Within PBEsol+DMFT, tetragonal Ni<sub>2</sub>AuZn (I4/mmm) (-1.5% (001) biaxial strain) is found to have a max. long-lived d moment (PM state) of 0.192 Bohr magnetons, a largest equal-time local magnetic moment of any d shell of 0.969 Bohr magnetons and a quasiparticle mass enhancement of 1.835.
tetragonal FeCoPdMn (I-4m2) was studied in PBEsol+DMFT, where its max. long-lived d moment (PM state) equals 3.243 Bohr magnetons and its largest equal-time local magnetic moment of any d shell equals 3.486 Bohr magnetons.